First-principles data

Crystal	Case	Method	Remark	Grafting energy per molecule from the vapour onto the ungrafted surface (favourable when negative) [eV]
hydroxylated m-HfO₂(-111) (terminal OH: 2.3 per nm², bridging OH: 2.3 per nm²)	ordered monolayer of the aminosilane C8H21NSi (O-H* + R-SiMe2(NMe2) → O-SiMe2R* + HNMe2, R = butyl), Γ = 2.29 molecules nm⁻², 1/cell	BEEF-vdW on rev-vdW-DF2 geometries	not checked against measurements	-1.15